HfO2 (Pca21), F migration by the vacancy mechanism, path: the lowest for long-range travel along one line, on O's site, paired with a vacancy of O, charge +3
functional: r2SCAN meta-GGA
remark: the pair may not be bound; a rival form or path lies close; not checked against measurements
diffusion barrier at -1.5% volume change under isotropic (hydrostatic) strain: 0.637 eV
diffusion barrier at +1.5% volume change under isotropic (hydrostatic) strain: 0.580 eV
Em at -2% biaxial (001) in-plane strain: 0.648 eV
Em at +2% biaxial (001) in-plane strain: 0.586 eV
migration energy at -1% strain under uniaxial stress along [100]: 0.589 eV
migration energy at +1% strain under uniaxial stress along [100]: 0.628 eV

3C-silicon carbide (F-43m, no. 216), Ge_i diffusion, path: the lowest for long-range travel, charge +4
functional: r2SCAN meta-GGA
remark: not checked against measurements
diffusion barrier at -1.5% volume change under isotropic (hydrostatic) strain: 4.081 eV
diffusion barrier at +1.5% volume change under isotropic (hydrostatic) strain: 3.929 eV
Em at -2% biaxial (001) in-plane strain, most favourable orientation: 3.970 eV
Em at +2% biaxial (001) in-plane strain, most favourable orientation: 3.572 eV
diffusion barrier for the most favourable orientation under uniaxial [110] loading, strain -1%: 4.001 eV
diffusion barrier for the most favourable orientation under uniaxial [110] loading, strain +1%: 3.866 eV